Q: What does GGA-PBEsol give for Mn3As2O8 (space group P-1) (remark: not the ground state)?
A: The net magnetic moment μ is 1.2 μB per atom.

Q: What does r2SCAN meta-GGA give for NiFe2B (space group I-4) (uniaxially strained by +3% along [100])?
A: The net magnetic moment μ is 1.4 μB per atom.

Task: estimate the N12 result for SnCoBr6 (space group R-3).
Answer: net magnetic moment μ 0.4 μB per atom

Q: What does HSE06 hybrid DFT give for Al3Fe5 (space group Im-3m) (biaxially strained by +1% in the (001) plane)?
A: The net magnetic moment μ is 1.6 μB per atom.

Task: estimate the GGA-PBEsol result for CuMn5Ge2 (space group Amm2) (uniaxially strained by -2% along [010]).
Answer: net magnetic moment μ 1.0 μB per atom

Q: What does HSE06 hybrid DFT give for Ti2Cr2CN3 (space group Cmm2) (+0.5% uniaxial strain along [001])?
A: The net magnetic moment μ is 0.0 μB per atom.

Task: estimate the r2SCAN meta-GGA result for Au9MnHf2 (space group P4/mmm) (in the Nb2MnAu9 lattice).
Answer: net magnetic moment μ 0.4 μB per atom

Task: estimate the HSE06 hybrid DFT result for SiMnSe4 (space group C2/m) (-1% biaxial strain in the (100) plane).
Answer: net magnetic moment μ 0.5 μB per atom

Task: estimate the TASK result for AlFe4Co8Si3 (space group Pm-3m).
Answer: net magnetic moment μ 1.4 μB per atom

Task: estimate the r2SCAN meta-GGA result for V3BaO8 (space group C2/m) (+2% (001) biaxial strain, out-of-plane dimension fixed).
Answer: net magnetic moment μ 0.1 μB per atom

Q: What does HSE06 hybrid DFT give for ReU3O12 (space group Im-3m) (biaxially strained by +1.5% in the (110) plane)?
A: The net magnetic moment μ is 0.1 μB per atom.

Q: What does DFT-LDA give for MnCuO2 (space group P-1) (biaxially strained by -1% in the (001) plane)?
A: The net magnetic moment μ is 0.0 μB per atom.

Task: estimate the GGA-PBEsol result for Cu3MoTi4 (space group P4/mmm).
Answer: net magnetic moment μ 0.2 μB per atom

Q: What does r2SCAN meta-GGA give for MnRhNiAl (space group Pmmm) (on the lattice of MnRhNiGa)?
A: The net magnetic moment μ is 1.2 μB per atom.

Q: What does r2SCAN meta-GGA give for Fe3Al2Ga (space group P-3m1)?
A: The net magnetic moment μ is 1.0 μB per atom.

Task: estimate the mBEEF result for AgSmSe2 (space group R-3m) (on the lattice of NaSmSe2).
Answer: net magnetic moment μ 1.3 μB per atom

Q: What does PBEsol+SOC give for Cr2FeGaN (space group P4/mmm) (-1.2% biaxial strain in the (001) plane)?
A: The net magnetic moment μ is 0.3 μB per atom.

Q: What does optPBE-vdW give for Bi2PtNiO8 (space group P2/m)?
A: The net magnetic moment μ is 0.1 μB per atom.

Task: estimate the GGA-PBEsol result for Mn3CoFe2 (space group P2/m) (P = 8 GPa).
Answer: net magnetic moment μ 0.0 μB per atom

Task: estimate the r2SCAN+rVV10 result for MnVSe3 (space group P21/m).
Answer: net magnetic moment μ 0.0 μB per atom

Q: What does r2SCAN meta-GGA give for Nb3V3Ge2Si (space group P-62m) (spins antiparallel between neighbouring (0001) planes)?
A: The net magnetic moment μ is 0.0 μB per atom.

Q: What does v2-sregTM give for Fe6MoTi5 (space group Immm)?
A: The net magnetic moment μ is 0.1 μB per atom.

Q: What does r2SCAN meta-GGA give for Ni5CoFe6 (space group P2/m) (P = 3 GPa)?
A: The net magnetic moment μ is 1.8 μB per atom.

Task: estimate the PBEsol+SOC result for CuEuTeF (space group P4/nmm).
Answer: net magnetic moment μ 1.7 μB per atom